Computed values

r²SCAN run on MgNaAgSnS4 (I-4), under uniaxial strain of +2.4% in the [001] direction, other dimensions fixed (remark: without LO-TO splitting) finished: highest-frequency Γ mode without LO–TO splitting = 339 1/cm
rev-vdW-DF2 run on ZnCdSSe (Cm) finished: ΔH_mix relative to Cd2SSe (Cm) and Zn2SSe (Cm) = 12.04 meV per atom
WC run on NbVRh2Pt2Zn2 (C222) finished: theoretical bandgap energy = 0.00 eV
AM05 run on GeSe2 (germanium diselenide) (I41/amd) finished: N(E) within ~0.2 eV of EF = 0.301 states/eV per atom